Crystal, System, Functional, Remark, Standard-state Gibbs free energy change (25 °C) [kJ/mol]
"aqueous conversion of [MoO2Cl2(OH)]²⁻ (trigonal bipyramidal, doublet) to [MoOCl2(OH)3]²⁻ (octahedral, doublet)", reaction balanced with liquid water, ωB97M-V/SMD//B3LYP-D4 with no outer waters, not checked against measurements, 9.1